DFT (PBEsol) predicts that the band of the O-H stretch of hydrogen-bonded OH bonded to Ta (one mode per cell) at the reacting site before the step Ta-O-H* + HfCl4 → Ta-O-HfCl3* + HCl (earlier: TaCl5 binds at O-H and loses Cl as HCl, then H2O replaces the grafted group's Cl with OH, releasing HCl (four times)) on (101) surface of α-cristobalite SiO<sub>2</sub> with 4.9 Q³ silanols/nm² (1.6 nm² per periodic cell) (remark: such values missed their lab check in r2SCAN+rVV10) has a harmonic normal-mode frequency of 3210 cm⁻¹.